DFT results

GaAs(100)-(2×2), ending in As-S pairs, surface As atom (bonded to S and 2 Ga; level with the surface's top heavy atom; one of 4 alike)
functional: r2SCAN ΔSCF on r2SCAN+rVV10 geometries
remark: its lab check passed, but had no case like this; its calibration, in a metal, may not carry over
binding energy Eb of the arsenic 3d5/2 level with respect to the vacuum level on a scale anchored to one measured peak: 46.45 eV

bare Co(0001) surface, As atom (bonded to 3 Co of the surface) of reacted AsH3 (split into As (on Co) and 3 × H (on Co)), coverage 1.19 × 10¹⁴ cm⁻²
functional: PBEsol ΔSCF on r2SCAN+rVV10 geometries
remark: its lab check passed, but had no case like this; its calibration, in a metal, may not carry over; other products may be lower
binding energy Eb of the arsenic 3d5/2 level with respect to the Fermi energy after calibration to one experimental line: 40.33 eV